First-principles data

Calculations on Ca₂RuSbO₆ in No. 14 (calculated at 600 K) with r2SCAN meta-GGA yield a lattice thermal conductivity of 3.4 W/(m K), a lattice thermal conductivity without isotope scattering of 3.4 W/(m K), a lattice thermal conductivity at a crystallite size of 100 nm of 2.9 W/(m K), a phonon thermal diffusivity Dph of 1.0 mm²/s, a CV of 3.28 MJ/(m³ K) and a specific-heat-weighted anharmonic phonon linewidth in percent of frequency of 4.2. Calculations on electrons in TlSe-type InGaTe2 in I4/mcm with HSE06 with spin–orbit coupling yield a thermopower at 900 K for a doping level of 1e+18 cm⁻³ of -7 μV/K, a thermopower at 900 K for a doping level of 1e+19 cm⁻³ of -25 μV/K, a thermopower at 900 K for a doping level of 1e+20 cm⁻³ of -140 μV/K and a thermopower at 900 K for a doping level of 1e+21 cm⁻³ of -65 μV/K. With r2SCAN+rVV10, we obtain for ZnAl₂TeSe₃ in No. 1 (calculated at 300 K) a frequency at 50% cumulative lattice thermal conductivity for 100 nm grains of 51 cm^-1 and a frequency at 90% cumulative lattice thermal conductivity for 100 nm grains of 102 cm^-1. Calculations on lithium indium pyrophosphate (LiInP₂O₇) in No. 4 with r2SCAN meta-GGA (remark: without LO-TO splitting) yield a highest-frequency Γ mode without LO–TO splitting of 1206 cm^-1.